First-principles data

r²SCAN run on InPdTi (space group P6₃/mmc, #194) finished: mass density = 8.57 g/cm3
r²SCAN run on AlGa₆Mg₂ (space group Amm2, #38) finished: mass density = 5.00 g/cm3
r²SCAN run on Ir₂La₅ (space group C2/c, #15) finished: mass density = 8.36 g/cm3
r²SCAN run on FeNiIrGa (space group F-43m) (remark: elastically unstable) finished: mass density = 12.2 g/cm3
r2SCAN+rVV10 run on antifluorite potassium hexachlororhenate(IV) (space group Fm-3m, #225) finished: mass density = 3.44 g/cm3; vs observed: density = 3.34 g/cm³
r2SCAN+U run on YNiF6 (space group P-1) finished: mass density = 4.02 g/cm3
r²SCAN run on Ti2PdAs2 (space group P63/mmc) finished: mass density = 6.94 g/cm3
r2SCAN+U run on CrF₈Sn₂Sr (space group Pmmm, #47) finished: mass density = 4.76 g/cm3